Task: estimate the r2SCAN+rVV10 result for Cs2BaSnTe4 [I-42m, No. 121].
Answer: density ρ 5.04 g/cm³, formation energy with respect to competing phases 29 meV atom⁻¹ and cohesive energy per atom 3.32 eV per atom